Simulation summary

* CuMgGeO4 (Imma): r²SCAN ΔE_f -1.83 eV per atom
* trivanadium heptoxide (C2/c): r2SCAN+U ΔE_f -2.35 eV per atom [experimental value: formation enthalpy -2327.9 kJ/mol (298 K)]